{"formula": "SrPtPoO6", "sg": "P312", "case": "neutral O vacancy, 27-atom cell, from the pure elements", "xc": "DFT-HSE06", "remark": "doubtful: the cell isn't fully relaxed", "formation energy [eV]": 2.11}
{"formula": "tsumoite (BiTe)", "xc": "r2SCAN+D3(BJ)", "lattice constant a [Å]": 4.429, "lattice constant c [Å]": 24.50, "experiment": "a = 6.47 Å (298 K)"}
{"formula": "rhombohedral Sb2Te3", "xc": "r2SCAN+rVV10", "computed widest gap near the Fermi level [eV]": 0.279, "computed gap between filled and empty levels [eV]": 0.279, "experiment": "band gap = 0.3 eV (300 K)"}
{"formula": "TaNb4Si3", "sg": "I4/mcm", "case": "(100) surface, 10.0 Å film", "xc": "r2SCAN+SOC", "remark": "doubtful: it includes the strain energy of another functional's geometry", "surface energy [J/m²]": 2.66}
{"formula": "LaScCu4", "sg": "Cmmm", "case": "Ni substituting for Cu, 1 in 16", "xc": "r2SCAN+rVV10", "density of states within about 0.4 eV of the Fermi level [states/eV per atom]": 0.643}
{"formula": "Pb5Sn2Se7", "sg": "#12", "case": "substitutional P impurity at the Se site (site 4 of 4), 1 in 14", "xc": "DFT-r2SCAN", "substitution energy [eV]": 1.66}
{"formula": "Nb", "case": "substitutional Zn impurity, 1 in 32", "xc": "DFT (LDA)", "density of states within about 0.4 eV of the Fermi level [states/eV per atom]": 1.346}
{"formula": "Li4ZnN2", "sg": "#166", "xc": "DFT-PBEsol", "static dielectric constant": 9.8}
{"formula": "Pb4Cd3SnSe8", "sg": "#6", "case": "neutral Cd vacancy (site 3 of 3), 32-atom cell", "xc": "DFT-HSE06", "computed widest gap near the Fermi level [eV]": 0.575}
{"formula": "SrMgSn", "sg": "#62", "case": "(001) facet, 17.5 Å film", "xc": "DFT-r2SCAN", "ionization energy [eV]": 2.36}
{"formula": "Ag2PO4", "sg": "#139", "case": "neutral Ag vacancy, 28-atom cell, from the pure elements", "xc": "mBEEF", "remark": "doubtful: it includes the strain energy of another functional's geometry", "formation energy [eV]": 1.00}
{"formula": "W2Se3Te", "sg": "#10", "case": "ultrathin sheet, 2 layers", "xc": "HSE06+D3(BJ)", "ionization energy [eV]": 4.85}